Calculated properties

1. Ni₂MnCo₂Fe₅ (P4/mmm): r2SCAN meta-GGA net magnetic moment 2.31 μB per atom